HSE06 hybrid DFT run on YPtAg2 (I4/mmm), Cu substituting for Ag, 1 in 18 finished: energy of substitution = 0.18 eV
HSE06 hybrid DFT run on monoclinic HfPbK2Se4 (P2/m, #10), neutral Se interstitial (Se_i), 32-atom supercell, elemental reference states (remark: doubtful: it includes the strain energy of another functional's geometry) finished: ΔEf = 0.77 eV
r2SCAN meta-GGA run on hexagonal In2PtY6 (P-62m, #189), Ge substitutional on In (GeIn), 1 of 6 replaced finished: a = 8.574 angstrom, unit-cell edge length c = 3.915 angstrom, average distance from the dopant site to its 9 nearest neighbors = 3.171 angstrom, relative change in volume per atom = -1.958 %
DFT (PBEsol) run on ZrPtZn (P-62m) finished: mean atomic volume = 17.0 A^3/atom
BEEF-vdW run on hexagonal LuRbO2 (P63/mmc, #194), (11-20) facet, 6.8 Å thick layer (remark: doubtful: it includes the strain energy of another functional's geometry) finished: surface energy = 0.81 J/m^2
ωB97X run on Sr2Sb2O2Te3 (C2/m) finished: theoretical band gap = 4.92 eV
MACE-MPA-0+D3(BJ) (machine-learned potential) run on cubic AlRbCs2Cl6 (Fm-3m, #225), neutral Rb interstitial (Rb_i), 30-atom supercell, elemental reference states finished: ΔEf = -0.34 eV
r2SCAN+rVV10 run on tetragonal Mn3Si4 (I4/mmm, #139) finished: near-Fermi-level density of states (DOS, window half-width ≈ 0.2 eV) = 0.388 states/eV per atom, spin polarization near the Fermi level = -71.94 %, largest local spin magnetic moment μ_spin = 0.881 μB